DFT results

GeSi₉ in I4̄m2, +0.8% axial strain in the [100] direction by SevenNet-l3i5 (machine-learned potential) => energy relative to the unstrained structure 0.510 meV per atom, applied uniaxial stress (σ > 0 for tension) 0.988 GPa
tin chloride SnCl₄ in P2/c, +0.8% isotropic strain within the (001) plane by r2SCAN+D3(BJ) => energy relative to the unstrained structure 0.011 meV per atom, mean in-plane stress (negative in compression) 0.191 GPa
Sn₂GeSe₃ in P3̄m1, -0.75% isotropic strain within the (0001) plane by rev-vdW-DF2 => energy relative to the unstrained structure 0.787 meV per atom, mean in-plane stress (negative in compression) -0.624 GPa
RhPtCu₆ intermetallic in P6̄m2, +2% isotropic strain within the (101̄0) plane by SevenNet-l3i5 (machine-learned potential) => energy relative to the unstrained structure 6.290 meV per atom, mean in-plane stress (negative in compression) 4.012 GPa
cadmium mercury telluride Cd₂HgTe₃ in P3m1, [11̄00], [112̄0] shear strain component = +0.75% by r²SCAN => energy relative to the unstrained structure 0.117 meV per atom, shear component of the stress tensor 0.121 GPa
InGaPAs in R3m, -2.4% biaxial strain in the (0001) plane by PET-MAD-S 1.6 (machine-learned potential) => energy relative to the unstrained structure 12.03 meV per atom, mean in-plane stress (negative in compression) -3.413 GPa
silver indium sulfide AgIn₅S₈ in F4̄3m, +2% isotropic strain within the (001) plane by GGA-PBEsol => energy relative to the unstrained structure 2.799 meV per atom, mean in-plane stress (negative in compression) 1.036 GPa
indium gallium arsenide InGa₅As₆ in P3m1, -3% axial strain in the [0001] direction by MACE-MPA-0+D3(BJ) (machine-learned potential) => energy relative to the unstrained structure 9.261 meV per atom, applied uniaxial stress (σ > 0 for tension) -4.165 GPa
zinc blende BiGa in F4̄3m, +1% axial strain in the [110] direction by PET-OMAD-S (machine-learned potential) => energy relative to the unstrained structure 0.407 meV per atom, applied uniaxial stress (σ > 0 for tension) 0.414 GPa
gallium arsenide GaAs, +1.5% isotropic strain within the (001) plane by Tersoff (force field) => energy relative to the unstrained structure 4.107 meV per atom, mean in-plane stress (negative in compression) 1.900 GPa
η2-CuAl in C2/m, (100)-plane biaxial strain: +2.4%, cell clamped out of plane by EAM (force field) => energy relative to the unstrained structure 16.31 meV per atom, mean in-plane stress (negative in compression) 7.226 GPa
Hg2STe in P-4m2, +1% biaxial strain in the (001) plane by MACE-MPA-0 (machine-learned potential) => energy relative to the unstrained structure 0.741 meV per atom, mean in-plane stress (negative in compression) 0.374 GPa
weberite-type TaY₃O₇ in C222₁, -1% axial strain in the [010] direction by CHGNet 0.3.0 (machine-learned potential) => energy relative to the unstrained structure 0.762 meV per atom, applied uniaxial stress (σ > 0 for tension) -1.823 GPa
VTi₃C₂N₂ in R3̄m, +0.8% axial strain in the [0001] direction by PET-OMAD-S (machine-learned potential) => energy relative to the unstrained structure 0.656 meV per atom, applied uniaxial stress (σ > 0 for tension) 2.873 GPa
InGa₂BAs₄ in Pm, +2.4% isotropic strain within the (001) plane by GGA-PBEsol => energy relative to the unstrained structure 11.60 meV per atom, mean in-plane stress (negative in compression) 3.449 GPa
SiGe in P3m1, +0.75% isotropic strain within the (0001) plane by Tersoff (force field) => energy relative to the unstrained structure 1.483 meV per atom, mean in-plane stress (negative in compression) 1.472 GPa